Simulation summary

| formula | space group | theory | remark | theoretical VBM–CBM gap [eV] | measured |
|---|---|---|---|---|---|
| SrBa<sub>2</sub>GeO | No. 123 | r2SCAN+rVV10 | - | 0.0 | - |
| CrBi<sub>3</sub>O<sub>7</sub> | No. 20 | HSE06 | - | 0.6 | - |
| SnPuK<sub>2</sub>Br<sub>8</sub> | No. 10 | HSE06 | - | 0.1 | - |
| Al<sub>3</sub>GaSb<sub>4</sub> | No. 215 | r2SCAN+rVV10 | - | 0.8 | - |
| monoclinic Cu<sub>6</sub>La | - | r2SCAN | - | 0.0 | Cu6La (phase not stated): band gap 0 eV (a metal, no gap) |
| Rb2NaCoF6 | Immm | HSE06 | - | 4.1 | - |
| Sc4TeSe | P21/m | HSE06 | - | 0.0 | - |
| Ag5(BF4)2F4 | P-1 | HSE06 | - | 2.2 | - |
| Cu<sub>2</sub>LaSrAs<sub>2</sub> | No. 164 | r2SCAN | - | 0.0 | - |
| Ni5RuPt4 | P4/mmm | r2SCAN | - | 0.0 | - |
| CoMn<sub>2</sub>Ti<sub>3</sub>P<sub>6</sub>O<sub>24</sub> | No. 1 | HSE06 | - | 2.5 | - |
| Cr<sub>2</sub>AlKO<sub>8</sub> | No. 164 | HSE06 | - | 3.6 | - |
| VAmO<sub>4</sub> | No. 70 | HSE06 | - | 3.1 | - |
| Th(CO3)2 | C2/c | HSE06 | - | 6.5 | - |
| PtRb<sub>2</sub>Sb<sub>2</sub> | No. 63 | HSE06 | - | 1.2 | - |
| ZnMg<sub>2</sub>Ba<sub>5</sub> | No. 55 | r2SCAN | - | 0.0 | - |
| AcLaTl<sub>2</sub>Se<sub>4</sub> | No. 10 | HSE06 | - | 2.2 | - |
| Tm3InN | Pm-3m | r2SCAN | 4f levels left out | 0.0 | - |
| MnGeOS | No. 61 | r2SCAN | - | 1.1 | - |
| C<sub>6</sub>H<sub>7</sub>N<sub>2</sub>NaO<sub>6</sub> | No. 2 | HSE06 | - | 4.3 | - |
| NpRbF<sub>5</sub> | No. 15 | r2SCAN | - | 1.9 | - |
| LiTiSnP<sub>3</sub>O<sub>12</sub> | No. 161 | r2SCAN | - | 3.1 | - |
| PbNaF<sub>5</sub> | No. 15 | HSE06 | - | 4.9 | - |
| C<sub>4</sub>H<sub>6</sub>Cl<sub>2</sub>N<sub>2</sub>OV | No. 2 | HSE06 | - | 4.1 | - |